[DFT (r2SCAN)] Au6 Ga1 La2 (P-3m1, no. 164): modulus of rigidity (G) = 21.1 GPa, E-modulus = 59.1 GPa, Poisson's ratio = 0.40, calculated density = 13 g/cm^3, inverse volume compressibility = 96.0 GPa, universal anisotropy = 1.2